Simulation summary

MACE-MPA-0 (machine-learned potential) gives ZrNb2C2 in R-3m a Hill shear modulus of 113.6 GPa, a polycrystalline Young's modulus (Hill) of 294.9 GPa, a stiffness matrix element C11 of 439.6 GPa, a stiffness matrix element C12 of 155.7 GPa, a stiffness matrix element C13 of 150.4 GPa and a stiffness matrix element C33 of 400.3 GPa. DFT (PBEsol) gives WCa₃O₆ in C2/m, no. 12 a Hill shear modulus of 56.23 GPa, a polycrystalline Young's modulus (Hill) of 146.9 GPa, a ν_VRH of 0.307, an aggregate compressional wave velocity V_P of 6.263 km s⁻¹ and a transverse wave speed c_T in a polycrystalline solid of 3.308 km s⁻¹. PET-MAD-S 1.6 (machine-learned potential) gives ordered TlCl₀.₄Br₀.₆ in C2/m, no. 12 a Hill shear modulus of 5.73 GPa, a polycrystalline Young's modulus (Hill) of 15.65 GPa, a ν_VRH of 0.365, an aggregate compressional wave velocity V_P of 2.082 km s⁻¹, a transverse wave speed c_T in a polycrystalline solid of 0.960 km s⁻¹ and a Debye temperature (elastic) of 97.91 K. PET-MAD-S 1.6 (machine-learned potential) gives AlGa₄P₃NSb in Cm, no. 8 a Hill shear modulus of 48.57 GPa, a polycrystalline Young's modulus (Hill) of 121.3 GPa, a maximum zone-centre vibrational frequency of the computational cell of 651.3 1/cm, a ν_VRH of 0.249, an aggregate compressional wave velocity V_P of 5.652 km s⁻¹ and a transverse wave speed c_T in a polycrystalline solid of 3.267 km s⁻¹.